Computed values

| Formula | Symmetry | System | Functional | Remark | Surface energy [J/m²] |
|---|---|---|---|---|---|
| TiGeO4 | No. 12 | (110) face, 10.5 Å film | HISS | doubtful: it includes the strain energy of another functional's geometry | 0.76 |
| ScFeC2 | P4/nmm | (100) surface, 6.6 Å film | r²SCAN | - | 1.96 |
| Ga2PtMgSr | No. 44 | (100) face, 4.4 Å film | TM | doubtful: it includes the strain energy of another functional's geometry | 1.02 |
| Ag8Au3 | No. 12 | (100) face, 8.7 Å film | PBEsol | - | 1.23 |
| TiCu2 | P63/mmc | (10-10) surface, 12.5 Å film | HSE06 | doubtful: it includes the strain energy of another functional's geometry | 1.67 |
| LiReO3 | R3c | (11-20) surface, 10.1 Å film | r²SCAN | - | 1.27 |
| Zr6B2CS3 | No. 12 | (100) face, 22.5 Å film | PET-OMat-S (machine-learned potential) | - | 1.09 |
| CrTl2NaCl6 | No. 164 | (10-10) face, 6.0 Å film | r²SCAN | - | 0.10 |
| VTiAs | No. 129 | (100) face, 5.3 Å film | r²SCAN+D3(BJ)+SOC | - | 2.57 |
| Sn6AuNi3 | No. 166 | (11-20) face, 6.4 Å film | PBEsol | - | 0.92 |
| Ag2SiSeTe2 | No. 36 | (010) face, 11.1 Å film | HSE06 | - | 0.17 |
| AgNiMg2 | No. 225 | (110) face, 8.9 Å film | LDA | doubtful: it includes the strain energy of another functional's geometry | 1.20 |